Relaxed structures from a DFT study of the aqueous cleavage of the Si-N bond of Si(NHSiH3)2(NH2)-NHSiH3 (a cluster model of silicon nitride) by HF2⁻ with NH4⁺; 3 further explicit waters, its parts already together

They can include metastable forms and fragments. Learned potentials proposed many of the starting structures.

The reactants' complex (2 F, 25 H, 5 N, 3 O and 4 Si atoms, singlet), relaxed in B3LYP-D4 in a continuum of water:
39
pbc="F F F"
N -0.959 1.697 -0.465
Si 0.632 0.972 0.046
N 0.33 -0.686 0.251
Si 1.347 -1.993 -0.252
N 1.09 1.695 1.519
Si 1.426 0.849 2.997
N 1.761 1.298 -1.177
Si 3.346 1.971 -0.997
F -1.719 0.453 -2.669
F -2.281 -1.525 1.072
N -2.536 -1.795 -1.566
O 0.643 0.121 -3.718
O -1.235 -2.619 3.216
O -2.812 0.959 1.555
H -0.904 2.712 -0.606
H -1.298 1.263 -1.375
H -0.587 -0.967 0.634
H 0.96 -3.202 0.514
H 2.77 -1.669 0.009
H 1.217 -2.304 -1.703
H 1.185 2.712 1.558
H 2.466 -0.191 2.805
H 1.909 1.852 3.977
H 0.222 0.179 3.552
H 1.507 0.974 -2.123
H 3.984 1.973 -2.337
H 3.303 3.363 -0.481
H 4.188 1.18 -0.063
H -1.703 1.526 0.252
H -2.213 -0.893 -2.027
H -1.942 -2.569 -1.88
H -2.474 -1.712 -0.515
H -3.501 -1.999 -1.841
H 0.88 -0.807 -3.57
H -0.277 0.212 -3.345
H -0.659 -1.929 3.576
H -1.635 -2.207 2.406
H -3.748 1.125 1.37
H -2.681 -0.019 1.403

The products' complex (2 F, 25 H, 5 N, 3 O and 4 Si atoms, singlet), relaxed in B3LYP-D4 in a continuum of water:
39
pbc="F F F"
N 0.265 -0.375 -0.91
Si -0.702 0.061 0.61
N -1.505 1.602 0.554
Si -3.195 1.841 0.234
N -0.786 -1.131 1.853
Si -1.918 -2.427 1.996
N 1.134 -3.162 -0.568
Si 1.961 -3.309 0.959
F -2.072 -0.675 -0.172
F 0.719 0.748 1.28
N 3.056 2.618 0.779
O -1.326 0.596 -3.296
O -0.297 2.793 -1.942
O 2.232 1.731 -1.635
H 1.092 0.222 -1.065
H -0.315 -0.298 -1.759
H -1.058 2.34 1.098
H -3.488 3.271 0.522
H -4.094 1.017 1.082
H -3.534 1.58 -1.186
H -0.082 -1.067 2.585
H -1.839 -3.404 0.878
H -1.595 -3.153 3.253
H -3.328 -1.971 2.09
H 0.276 -3.709 -0.662
H 3.078 -4.29 0.91
H 2.538 -1.997 1.346
H 0.982 -3.744 1.98
H 0.59 -1.371 -0.842
H 3.967 2.326 1.138
H 2.341 2.132 1.327
H 2.966 3.618 0.976
H 1.699 -3.304 -1.407
H -2.256 0.544 -3.028
H -1.003 1.439 -2.895
H -0.689 2.493 -1.095
H 0.643 2.492 -1.884
H 2.635 2.105 -0.783
H 2.911 1.818 -2.32

An intermediate (2 F, 25 H, 5 N, 3 O and 4 Si atoms, singlet), relaxed in B3LYP-D4 in a continuum of water:
39
pbc="F F F"
N 0.008 -0.21 1.599
Si 0.825 -0.793 -0.119
N 2.114 -1.578 0.747
Si 3.405 -2.488 0.055
N 0.993 0.889 -0.604
Si 1.989 1.422 -1.917
N -0.641 -1.628 -0.533
Si -0.938 -2.504 -1.984
F 1.538 -1.302 -1.635
F -2.6 0.941 1.202
N -1.838 1.408 -1.274
O -3.196 -1.606 1.379
O -1.758 3.151 2.27
O 0.918 2.768 1.8
H -0.906 0.259 1.472
H 0.606 0.447 2.109
H 2.122 -1.531 1.764
H 2.953 -3.668 -0.729
H 4.232 -2.996 1.184
H 4.299 -1.693 -0.827
H 0.937 1.581 0.152
H 3.387 0.917 -1.886
H 2.054 2.907 -1.833
H 1.407 1.072 -3.237
H -2.02 2.373 -1.566
H -0.033 -3.665 -2.197
H -0.869 -1.665 -3.211
H -2.326 -3.037 -1.893
H -0.161 -1.003 2.224
H -2.136 2.301 1.911
H -0.806 1.246 -1.198
H -2.25 1.229 -0.313
H -2.242 0.766 -1.963
H -3.048 -0.628 1.312
H -3.915 -1.795 0.758
H -0.031 2.968 1.997
H -1.99 3.16 3.21
H -1.417 -1.644 0.132
H 1.331 3.63 1.644

An intermediate (2 F, 25 H, 5 N, 3 O and 4 Si atoms, singlet), relaxed in B3LYP-D4 in a continuum of water:
39
pbc="F F F"
N 0.388 1.082 1.323
Si 0.879 0.34 -0.416
N 2.055 -0.684 0.311
Si 3 -1.901 -0.48
N 1.115 1.927 -1.072
Si 1.839 2.284 -2.613
N -0.834 -0.333 -0.549
Si -1.514 -0.682 -2.179
F 1.219 -0.361 -1.967
F -2.388 1.422 0.856
N -0.806 -2.753 0.807
O -0.275 -0.956 3.336
O -1.819 3.032 -1.157
O -2.851 -0.327 2.695
H -0.513 1.585 1.283
H 1.095 1.73 1.684
H 2.203 -0.619 1.316
H 2.173 -2.963 -1.107
H 3.841 -2.535 0.57
H 3.905 -1.356 -1.524
H 1.152 2.704 -0.413
H 3.163 1.641 -2.809
H 2.033 3.757 -2.653
H 0.965 1.899 -3.746
H -1.704 -3.234 0.888
H -0.96 -1.963 -2.655
H -1.232 0.432 -3.099
H -2.975 -0.812 -1.974
H 0.259 0.352 2.048
H -0.897 2.749 -1.295
H -0.488 -2.543 1.757
H -0.144 -3.419 0.404
H -0.842 -1.28 -0.007
H -0.079 -0.694 4.247
H -1.235 -0.742 3.205
H -3.383 0.082 3.393
H -2.11 2.478 -0.389
H -1.509 0.277 -0.024
H -2.724 0.385 2.004

An intermediate (2 F, 25 H, 5 N, 3 O and 4 Si atoms, singlet), relaxed in B3LYP-D4 in a continuum of water:
39
pbc="F F F"
N -0.389 1.658 -0.943
Si -0.448 -0.083 -1.181
N 0.497 -0.84 -2.435
Si -0.077 -1.302 -3.995
N -1.456 -0.994 -0.097
Si -3.107 -1.403 -0.35
N 1.091 -0.283 0.109
Si 1.868 -1.886 0.291
F -1.793 0.069 -2.277
F 0.399 0.658 2.734
N -1.616 1.963 1.603
O -0.559 -1.775 2.842
O 3.027 1.895 -0.254
O 2.166 2.515 2.27
H 0.516 2.089 -0.76
H -0.864 2.2 -1.663
H 1.504 -0.926 -2.32
H 1.047 -1.994 -4.684
H -1.22 -2.248 -3.929
H -0.491 -0.167 -4.865
H -1.09 -1.3 0.806
H -3.347 -2.254 -1.546
H -3.545 -2.184 0.841
H -4.016 -0.23 -0.459
H 1.827 0.401 -0.157
H 0.86 -2.955 0.177
H 2.877 -2 -0.785
H 2.533 -1.939 1.612
H -1.462 -1.734 3.188
H -1.266 1.937 0.599
H -2.519 1.486 1.675
H -0.889 1.461 2.18
H -1.721 2.931 1.923
H -0.224 -0.842 2.887
H 0.779 0.056 1.04
H 3.945 1.591 -0.217
H 2.801 2.149 0.677
H 1.517 1.795 2.504
H 2.844 2.484 2.96
